First-principles data

rearranged configuration of clean monoclinic HfO$_{2}$(001) after F-for-O substitution (11.4 O nm⁻², 2 F per O), lateral cell area of 1.05 nm² by r²SCAN+rVV10 (remark: a rebuilt layer, which a real surface needn't reach; from a provisional projection) → mean F-Hf ICOHP (added F bonded to 2 Hf) -4.15 eV, mean F-Hf bond order ICOBI (added F bonded to 2 Hf) 0.41